First-principles data

Crystal, Symmetry, System, Theory, Remark, Result
monoclinic ZrO2, P21/c, "N on O's site next to Ti on Zr's site, charge +4, at a 3-fold site of O, C1 symmetry", HSE06 at r²SCAN's lattice, -, average N–O bond length over 2 bonds to the defect N 1.345 Å
InGaZnO4 (indium gallium zinc oxide), "P2/m, no. 10", "N–vacancy complex (N(O)–V(In)), row-type Ga/Zn arrangement, net charge: +1, defect symmetry: C1", HSE06 at r²SCAN's lattice, "the defect has a further local mode, which wasn't calculated", average N–O bond length over 2 bonds to the defect N 1.365 Å
rhombohedral LaAlO3, -, "N–Sr complex (N(O)–Sr(La)), C1 geometry, q = +2", r2SCAN, -, average N–O bond length over 2 bonds to the defect N 1.485 Å; net μ_spin 0 μB
o-HfO2, "Pca2_1, no. 29", "N–Y complex (N(O)–Y(Hf)), q = +2, 3-coordinate O site, point group C1", PBEsol at r²SCAN's lattice, -, average N–O bond length over 2 bonds to the defect N 1.462 Å